Simulation summary

Fe6Ga6Hf in Immm was studied in DFT (PBE), where its net spin moment equals 0.8 μ_B/atom.

Within DFT (PBEsol), CeRu2Si2 in I4/mmm (biaxially strained by -3% in the (100) plane, cell otherwise fixed) is found to have a net spin moment of 0.0 μ_B/atom.

Within DFT (PBEsol), CoFePt in I4mm is found to have a net spin moment of 1.6 μ_B/atom.

Within DFT (r2SCAN), Ag3Fe3Ga2 in Pmmm is found to have a net spin moment of 1.0 μ_B/atom.

VPtS2Se2 in P-3m1 was studied in revPBE, where its net spin moment equals 0.2 μ_B/atom.

Within DFT (PBE), ZrTiCrN3 in P3m1 (remark: not the ground state) is found to have a net spin moment of 0.3 μ_B/atom.

Within DFT (PBE), FeO in Fm-3m (started as I4/mmm) is found to have a net spin moment of 2.0 μ_B/atom.

alpha-nickel molybdate was studied in PBE+U, where its net spin moment equals 0.3 μ_B/atom.

Within DFT (PBE), Fe3CoPt3Ni5 in Pmm2 (+3% biaxial strain in the (001) plane, other dimensions held) is found to have a net spin moment of 1.3 μ_B/atom.

double perovskite barium nickel tungstate was studied in MS2, where its net spin moment equals 0.2 μ_B/atom.

NbO4Ru in Cmmm (biaxially strained by +2% in the (001) plane, cell otherwise fixed) was studied in DFT (PBE), where its net spin moment equals 0.1 μ_B/atom.

Within DFT-LDA, RhCu2 in I4/mmm (remark: doubtful) is found to have a net spin moment of 0.0 μ_B/atom.